First-principles data

We ran r2SCAN+D4 on Ba₂CaSiO₅ (No. 111) (remark: doubtful: the cell and its end members may not have kept one structure) and found that its energy of mixing from Ba3SiO5 and Ca3SiO5 in the P-43m structure is 61.56 meV/atom.